First-principles data

Q: What does SevenNet-l3i5 (machine-learned potential) give for In3AlGa2As3Sb3 (space group P31m)?
A: The bulk modulus B_0 is 45 GPa.